Simulation summary

Q: What does DFT (PBEsol) give for ScAl<sub>2</sub>N<sub>3</sub> (I-4m2) ([001] axis strained uniaxially by -1%)?
A: The E(ε) − E(0) is 0.465 meV per atom and the uniaxial stress (tension positive) is -1.232 GPa.